DFT results

Within HSE06 at r²SCAN's lattice, the O interstitial paired with a substitutional S dopant in diamond cubic Si (charge +2, Cs symmetry, local vibrational mode: the 2nd highest of 2, mainly a stretch of Si-O) is found to have a harmonic wavenumber for a supercell of 64 lattice sites with single-k-point sampling of 650 cm⁻¹. The band of the rock of NH2 bonded to Mo (one mode per cell) at the reacting site after the step N-MoF5* + NH3 → N-MoF4(NH2)* + HF (earlier: MoF6 binds at N-H and loses F as HF; one surface proton had also moved) on β-Si3N4(0001) with NH2 and NH coverages of 6.0 and 6.0 nm⁻² (cell area 1.5 nm²) was studied in PBEsol (remark: such values missed their lab check in r2SCAN+rVV10; the product may have lower forms), where its harmonic vibrational frequency equals 696 cm⁻¹. Antisite N on the O sublattice paired with antisite N on the O sublattice in sinoite (Si2N2O) (charge +2, C1 but nearly Cs symmetry, local vibrational mode: the highest of 2, mainly a stretch of N-N) was studied in HSE06 at r²SCAN's lattice (remark: its lab check passed, but had no case like this), where its harmonic frequency equals 1568 cm⁻¹. The band of the Si-O stretch of OH bonded to Si (mixed with the motion of the slab's own bonds; the lower in wavenumber of 2 such; one mode per cell) at the reacting site after the step O-H* + SiMe3(NMe2) → O-SiMe2(NMe2)* + CH4 on amorphous SiO2 with 4.1 OH per nm² (1.5 nm² cell) was studied in rev-vdW-DF2 (remark: such values missed their lab check in r2SCAN+rVV10; one small patch, and a learned potential made the glass; the product may have lower forms), where its harmonic vibrational frequency equals 904 cm⁻¹. Within PBEsol at r²SCAN's lattice, the F interstitial in 4H-SiC (4H polytype, charge -1, C3v symmetry, local vibrational mode: the 2nd highest of 2 found about its light atoms, mostly of atoms other than the defect's F, 2-fold degenerate, in a phonon gap) (remark: its lab check passed, but had no case like this; further local modes may be missing) is found to have a harmonic frequency of 701 cm⁻¹. A gain peak (mostly the C-H stretch of CH3 bonded to N; the 2nd highest in wavenumber of 3 such) in the infrared difference spectrum (after less before, reacting groups only, field normal to the surface, 20 cm-1 line width) of the step SiMe3(NMe2) → SiMe3* + NMe2* on adsorbate-free α-Al2O3(0001) (cell area 1.4 nm²) was studied in r²SCAN+rVV10 (remark: such values missed their lab check in r2SCAN+rVV10; the product may have lower forms), where its harmonic vibrational frequency equals 2924 cm⁻¹. Within ωB97X-D3(BJ), gaseous Sn(NH2)⁺ (singlet, cation of: amidotin) is found to have a harmonic wavenumber of normal mode 1 of 6 in order of increasing frequency of 532 cm⁻¹, a harmonic wavenumber of normal mode 2 of 6 in order of increasing frequency of 589 cm⁻¹, a harmonic wavenumber of normal mode 3 of 6 in order of increasing frequency of 706 cm⁻¹, a harmonic wavenumber of normal mode 4 of 6 in order of increasing frequency of 1558 cm⁻¹, a harmonic wavenumber of normal mode 5 of 6 in order of increasing frequency of 3538 cm⁻¹ and a harmonic wavenumber of normal mode 6 of 6 in order of increasing frequency of 3630 cm⁻¹. Within RPBE, the H interstitial paired with a substitutional C dopant in diamond-cubic Ge (at the measured lattice, charge -1, C3v symmetry, local vibrational mode: the 2nd highest of 4, a bend or wag of H across its bond to C, 2-fold degenerate) is found to have a harmonic wavenumber for a supercell of 64 lattice sites with single-k-point sampling of 1019 cm⁻¹. Within r²SCAN+rVV10, the band of the N-C stretch of CH3 bonded to N (mixed with the C-C stretch of CH3 bonded to C; the 2nd highest in wavenumber of 3 such; one mode per cell) at the reacting site after the step N-H* + Hf(NEtMe)4 → N-Hf(NEtMe)3* + HNEtMe on AlN(10-10) passivated with one NH2 group on every outermost Al and one H atom on every outermost N (cell area 0.9 nm²) (remark: noisy force constants; the product may have lower forms) is found to have a harmonic vibrational frequency of 1046 cm⁻¹. Within HSE06 at r²SCAN's lattice, C on O's site next to Mg on Zr's site in monoclinic ZrO2 (space group P21/c) (charge +4, at a 3-fold site of O, C1 symmetry, local vibrational mode: the 2nd highest of 3) (remark: its lab check passed, but had no case like this) is found to have a harmonic frequency of 1502 cm⁻¹. Within RPBE at r²SCAN's lattice, the H interstitial in bixbyite In2O3 (charge +1, C1 symmetry, local vibrational mode: the 2nd highest of 4, a bend or wag of H across its bond to O) is found to have a harmonic frequency of 1018 cm⁻¹. Within r2SCAN, the H interstitial paired with a native C interstitial in cubic diamond (C) (charge -1, Cs symmetry, local vibrational mode: the 2nd highest of 7 found about its light atoms) is found to have a harmonic frequency of 1886 cm⁻¹, a harmonic frequency with the defect's H replaced by D of 1878 cm⁻¹, a harmonic LVM frequency (defect carbon as ¹³C instead of ¹²C) of 1863 cm⁻¹ and a harmonic frequency with one ¹²C atom 1.31 Å from the defect's C replaced by ¹³C of 1850 cm⁻¹. The band of the skeletal bend at CH bonded to two C (mixed with the C-C stretch of CH bonded to two C; bend of CH bonded to two C; the highest in wavenumber of 3 such; one mode per cell) at the reacting site after the step OH* + aniline → NHPh* + H2O on OH-covered monoclinic HfO2(-111) (2.3 terminal OH nm⁻², 2.3 bridging OH nm⁻²) (cell area 1.3 nm²) was studied in r²SCAN+rVV10 (remark: such values missed their lab check in r2SCAN+rVV10; the product may have lower forms), where its harmonic vibrational frequency equals 850 cm⁻¹. The band of the Si-H stretch of SiH bonded to two Ge and Si (one mode per cell) at the reacting site after the step Si2H6(g) → Si2H5* + H* (at the two atoms of one dimer (bare Si and bare Si)) on clean Si0.25Ge0.75(001)-2×1 (cell area 2.5 nm²) was studied in rev-vdW-DF2 (remark: the product may have lower forms), where its harmonic vibrational frequency equals 2065 cm⁻¹. The band of the N-H stretch of NH bonded to C and two Cu (one mode per cell) at the reacting site after the step aniline → NHPh* + H* (aniline dissociates at a bond to H) on pristine Cu(111) slab (cell area 0.9 nm²) was studied in rev-vdW-DF2 (remark: such values missed their lab check in r2SCAN+rVV10; the product may have lower forms), where its harmonic vibrational frequency equals 3353 cm⁻¹. Within ωB97X-D3(BJ), gaseous TeOCl2 (name: dichlorooxotellurium) is found to have a harmonic wavenumber of normal mode 1 of 6 in order of increasing frequency of 132 cm⁻¹, a harmonic wavenumber of normal mode 2 of 6 in order of increasing frequency of 203 cm⁻¹, a harmonic wavenumber of normal mode 3 of 6 in order of increasing frequency of 229 cm⁻¹, a harmonic wavenumber of normal mode 4 of 6 in order of increasing frequency of 371 cm⁻¹, a harmonic wavenumber of normal mode 5 of 6 in order of increasing frequency of 392 cm⁻¹ and a harmonic wavenumber of normal mode 6 of 6 in order of increasing frequency of 951 cm⁻¹.